DFT-PBEsol predicts that Cu3MgBa2Sb2P2 (Pmm2, orthorhombic) (1:1 superlattice) has a mean bond length at the P site for 4-fold coordination of 2.567 Å.